DFT results

Q: What does r2SCAN+rVV10 give for orthorhombic Ca2InGaTe5 (Cmc21)?
A: The calculated direct band gap with SOC is 0.80 eV.

Task: estimate the r2SCAN+rVV10 result for trigonal Cs6Po2O (P-3m1).
Answer: calculated direct band gap with SOC 1.48 eV

Q: What does r2SCAN+rVV10 give for monoclinic AuSbSe (C2/c)?
A: The calculated direct band gap with SOC is 0.56 eV.

Task: estimate the r2SCAN+rVV10 result for triclinic C16H18Cu4I4N6 (P-1).
Answer: calculated direct band gap with SOC 0.98 eV

Q: What does r2SCAN+rVV10 give for trigonal NaLi2AcBi2 (P-3m1)?
A: The calculated direct band gap with SOC is 0.76 eV.

Q: What does r2SCAN+rVV10 give for orthorhombic Rb2AgSnBr5 (Cmc21)?
A: The calculated direct band gap with SOC is 2.56 eV.

Task: estimate the r2SCAN+rVV10 result for monoclinic RbTlGe2Br6 (C2/c).
Answer: calculated direct band gap with SOC 3.44 eV

Task: estimate the r2SCAN+rVV10 result for orthorhombic BaLaAuSeS2 (Cmcm).
Answer: calculated direct band gap with SOC 2.01 eV

Task: estimate the r2SCAN+rVV10 result for monoclinic Ba2CuO2I (P21/m).
Answer: calculated direct band gap with SOC 2.56 eV

Q: What does r2SCAN+rVV10 give for NaCaI3 (P-6c2)?
A: The calculated direct band gap with SOC is 3.78 eV.

Task: estimate the r2SCAN+rVV10 result for monoclinic Rh2TeSCl2 (Cm).
Answer: calculated direct band gap with SOC 0.92 eV

Task: estimate the r2SCAN+rVV10 result for Hg2AsCl (Pmma).
Answer: calculated direct band gap with SOC 0.61 eV